{"formula": "Na2TlBiI3Br3", "sg": "P1, #1", "xc": "r²SCAN", "hole mass (harmonic mean over directions) [m_e]": 0.911, "highest zone-centre vibration of the computed cell [cm⁻¹]": 154.7, "energy of mixing from Na2TlBiI6 and Na2TlBiBr6 in the R3 structure [meV/atom]": 12.81}
{"formula": "La3Bi6SbAs2", "sg": "C2/m", "case": "-1% biaxial strain in the (010) plane", "xc": "r²SCAN", "lowest optical phonon at the zone centre (negative if imaginary) [cm⁻¹]": 18.37}
{"formula": "AuGaTe2", "sg": "I-42d, #122", "xc": "HSE06", "calculated band gap [eV]": 0.3}
{"formula": "HgAuBi2As2", "sg": "Pm", "xc": "PBEsol", "volume [Å³/atom]": 24}
{"formula": "BaMg", "sg": "Fd-3m, #227", "xc": "HSE06", "volume [Å³/atom]": 37}
{"formula": "BiRhBr6", "sg": "C2, #5", "xc": "PET-MAD-S 1.6+D3(BJ) (machine-learned potential)", "formation energy [eV/atom]": -0.9}
{"formula": "rhombohedral LaAlO3", "sg": "R-3c", "case": "+2.4% biaxial strain in the (10-10) plane, other dimensions held", "xc": "HSE06+BSE", "refractive index at 589 nm with excitons": 2.153, "experiment": "unstrained LaAlO3 (R-3c): refractive index = 2 (single crystal, at 611 nm)"}
{"formula": "Sr3Al2As3P", "sg": "C2, #5", "case": "+2.4% uniaxial strain along [100], other dimensions held", "xc": "GLLB-SC", "calculated band gap [eV]": 2.6}